[PET-OMat-S+D3(BJ) (machine-learned potential)] PbMg2I3Br3 (Pm): GH = 8.16 GPa, VRH Young's modulus = 21.10 GPa, frequency of the highest optical mode at Γ in the computed cell = 290.8 1/cm, E_mix (ref. PbMg2I6 and PbMg2Br6, both R3m) = 7.314 meV/atom, Poisson's ratio (Hill) = 0.293
[MACE-MPA-0 (machine-learned potential)] Cs2CoNiCl6 (P-3m1): GH = 7.03 GPa, VRH Young's modulus = 18.33 GPa, frequency of the highest optical mode at Γ in the computed cell = 254.1 1/cm, E_mix (ref. CsNiCl3 and CsCoCl3, both P63/mmc) = 4.212 meV/atom
[PET-OMat-S (machine-learned potential)] PdPt2Au2Ag (Amm2, orthorhombic): GH = 40.84 GPa, VRH Young's modulus = 113.0 GPa, frequency of the highest optical mode at Γ in the computed cell = 172.2 1/cm, E_mix (ref. Pt3Au2Ag and Pd3Au2Ag, both Amm2) = 4.624 meV/atom
[SevenNet-0 (machine-learned potential)] Li2AgCd (F-43m, cubic): GH = 7.69 GPa, VRH Young's modulus = 21.63 GPa, elastic constant C11 = 41.62 GPa, elastic constant C12 = 36.62 GPa, elastic constant C44 = 15.59 GPa, Poisson's ratio (Hill) = 0.406
[SevenNet-l3i5 (machine-learned potential)] Gd8O8SeS3 (P-3m1, trigonal): GH = 51.23 GPa, VRH Young's modulus = 132.4 GPa, elastic constant C11 = 173.9 GPa, elastic constant C12 = 81.06 GPa, elastic constant C13 = 71.29 GPa, elastic constant C33 = 164.7 GPa
[PET-OMat-S+D3(BJ) (machine-learned potential)] Sb4Se3Te3 (P2/m, monoclinic): GH = 21.76 GPa, VRH Young's modulus = 54.51 GPa, Poisson's ratio (Hill) = 0.253, longitudinal wave speed cL in a polycrystal = 3.220 km s⁻¹, aggregate shear-wave velocity VS = 1.852 km s⁻¹, elastic Debye temperature θD = 199.4 K
[rigid-ion Morse (force field)] MgZnSn2O6 (R3, rhombohedral): GH = 76.50 GPa, VRH Young's modulus = 197.7 GPa, frequency of the highest optical mode at Γ in the computed cell = 768.2 1/cm, E_mix (ref. ZnSnO3 and MgSnO3, both R32) = -0.234 meV/atom, Poisson's ratio (Hill) = 0.292, longitudinal wave speed cL in a polycrystal = 6.456 km s⁻¹
[SevenNet-l3i5 (machine-learned potential)] ZnCdO2 (P-4m2, tetragonal): GH = 26.00 GPa, VRH Young's modulus = 72.50 GPa, E_mix (ref. ZnO and CdO, both F-43m) = 23.99 meV/atom, Poisson's ratio (Hill) = 0.394, longitudinal wave speed cL in a polycrystal = 4.990 km s⁻¹, aggregate shear-wave velocity VS = 2.088 km s⁻¹
[PET-OMat-S (machine-learned potential)] PdNiGe2 (Pmn21): GH = 43.23 GPa, VRH Young's modulus = 116.0 GPa
[MACE-MPA-0+D3(BJ) (machine-learned potential)] AlInGa2Zn2O8 (C2/m, monoclinic): GH = 73.65 GPa, VRH Young's modulus = 193.0 GPa, frequency of the highest optical mode at Γ in the computed cell = 646.6 1/cm, Poisson's ratio (Hill) = 0.311, longitudinal wave speed cL in a polycrystal = 6.770 km s⁻¹, aggregate shear-wave velocity VS = 3.549 km s⁻¹
[DFT (r2SCAN)] zinc-blende GaP (F-43m, cubic): GH = 56.09 GPa, VRH Young's modulus = 139.5 GPa, elastic constant C11 = 143.3 GPa, elastic constant C12 = 64.21 GPa, elastic constant C44 = 70.91 GPa, Poisson's ratio (Hill) = 0.243; vs lab value: shear modulus = 58 GPa (zincblende, isotropic polycrystal average), Young's modulus = 140 GPa, C11 = 141.2 GPa (single crystal, 300 K), C12 = 62.03 GPa (zinc blende, 300 K), C44 = 70.5 GPa (single crystal, 298 K), Poisson's ratio = 0.31 (single crystal)
[PET-OMat-S (machine-learned potential)] Co2PtNiAl4 (P4/mmm, tetragonal): GH = 68.28 GPa, VRH Young's modulus = 180.9 GPa, elastic constant C11 = 250.6 GPa, elastic constant C12 = 106.2 GPa, elastic constant C13 = 158.4 GPa, elastic constant C33 = 197.4 GPa
[DFT (r2SCAN)] Ta2N2SeS (P4mm): GH = 64.80 GPa, VRH Young's modulus = 175.9 GPa, E_mix (ref. TaNS and TaNSe, both P4/nmm) = 9.029 meV/atom, Poisson's ratio (Hill) = 0.358, longitudinal wave speed cL in a polycrystal = 5.311 km s⁻¹, aggregate shear-wave velocity VS = 2.500 km s⁻¹
[DFT (PBEsol)] SnGeSeTe (R3m, rhombohedral): GH = 29.77 GPa, VRH Young's modulus = 73.06 GPa, elastic constant C11 = 96.16 GPa, elastic constant C12 = 22.28 GPa, elastic constant C13 = 29.66 GPa
[PET-MAD-S 1.6 (machine-learned potential)] KNa3Ga6 (I4mm, tetragonal): GH = 14.87 GPa, VRH Young's modulus = 38.45 GPa, frequency of the highest optical mode at Γ in the computed cell = 304.4 1/cm, Poisson's ratio (Hill) = 0.293, longitudinal wave speed cL in a polycrystal = 3.747 km s⁻¹, aggregate shear-wave velocity VS = 2.029 km s⁻¹
[DFT (PBE)] CdHg3Zn4Se8 (R3m, rhombohedral) (remark: doubtful): GH = 17.88 GPa, VRH Young's modulus = 47.72 GPa, elastic constant C11 = 72.67 GPa, elastic constant C12 = 35.46 GPa, elastic constant C13 = 31.99 GPa, elastic constant C33 = 88.57 GPa
[DFT (r2SCAN)] zinc-blende GaSb (F-43m): GH = 35.02 GPa, VRH Young's modulus = 86.55 GPa, elastic constant C11 = 88.24 GPa, elastic constant C12 = 37.76 GPa, elastic constant C44 = 43.61 GPa, Poisson's ratio (Hill) = 0.236; vs lab value: shear modulus = 35.4 GPa (zincblende, isotropic polycrystal average), Young's modulus = 88 GPa (zincblende, isotropic polycrystal average), C11 = 88.5 GPa (ZnS type, single crystal, adiabatic), C12 = 40.23 GPa (cubic), C44 = 43.2 GPa (cubic), Poisson's ratio = 0.31 (zincblende)
[PET-OMAD-S (machine-learned potential)] MgCdZn8Se10 (Pm): GH = 24.25 GPa, VRH Young's modulus = 63.95 GPa, frequency of the highest optical mode at Γ in the computed cell = 312.6 1/cm, E_mix (ref. CdZn4Se5 and MgZn4Se5, both Cm) = -0.412 meV/atom, Poisson's ratio (Hill) = 0.319, longitudinal wave speed cL in a polycrystal = 4.196 km s⁻¹
[DFT (PBEsol)] Al2CTe (R3m, rhombohedral): GH = 32.16 GPa, VRH Young's modulus = 83.18 GPa, elastic constant C11 = 133.4 GPa, elastic constant C12 = 34.47 GPa, elastic constant C13 = 36.55 GPa, elastic constant C33 = 121.5 GPa
[PET-MAD-S 1.6 (machine-learned potential)] AgCuF4 (P2_1/c, monoclinic): GH = 13.36 GPa, VRH Young's modulus = 33.60 GPa, Poisson's ratio (Hill) = 0.258, longitudinal wave speed cL in a polycrystal = 2.782 km s⁻¹, aggregate shear-wave velocity VS = 1.589 km s⁻¹, elastic Debye temperature θD = 223.9 K
[DFT (PBEsol)] Si4GeC3 (P-43m, cubic): GH = 106.5 GPa, VRH Young's modulus = 260.8 GPa, E_mix (ref. SiGe and SiC, both F-43m) = 419.6 meV/atom, Poisson's ratio (Hill) = 0.224, Vickers hardness (empirical model) = 16.09 GPa, longitudinal wave speed cL in a polycrystal = 9.133 km s⁻¹
[PET-OMat-S (machine-learned potential)] Li2Ga2TeSe3 (Fmm2, orthorhombic): GH = 17.27 GPa, VRH Young's modulus = 44.49 GPa, frequency of the highest optical mode at Γ in the computed cell = 345.2 1/cm, E_mix (ref. LiGaSe2 and LiGaTe2, both P-4m2) = 8.493 meV/atom, Poisson's ratio (Hill) = 0.288, longitudinal wave speed cL in a polycrystal = 3.693 km s⁻¹
[PET-MAD-S 1.6+D3(BJ) (machine-learned potential)] BiSb3S3Te3 (Cm, monoclinic): GH = 9.64 GPa, VRH Young's modulus = 25.54 GPa, Poisson's ratio (Hill) = 0.324
[MACE-MPA-0+D3(BJ) (machine-learned potential)] La2SeO6 (C2/c, monoclinic): GH = 40.23 GPa, VRH Young's modulus = 108.2 GPa, frequency of the highest optical mode at Γ in the computed cell = 835.8 1/cm, Poisson's ratio (Hill) = 0.345, longitudinal wave speed cL in a polycrystal = 5.399 km s⁻¹, aggregate shear-wave velocity VS = 2.628 km s⁻¹